Crystal & Symmetry & System & Method & Result \\
\hline
orthorhombic HgPb3Se2Te2 & Cmmm & (010) in-plane biaxial strain of -2.4% & DFT-r2SCAN & unit-cell parameter a 8.525 Å; b 13.16 Å; length of lattice vector c 4.248 Å; density ρ 8.605 g/cm3; average nearest-neighbor distance 2.978 Å; minimum distance from Te to its nearest neighbors 2.896 Å \\
monoclinic CsKLiSb & P2_1/m & lattice fixed to that of CsRbLiSb & PET-MAD-S 1.6+D3(BJ) (machine-learned potential) & bulk modulus B 11 GPa \\
KLi2InF6 & R-3 & - & DFT-r2SCAN & formation energy from the elements -3.03 eV per atom \\
orthorhombic trilead tetraoxide & Pbam & -0.5% uniaxial deformation along [100] & optB88-vdW & hole eff. mass (directional harmonic avg.) 0.535 m0 \\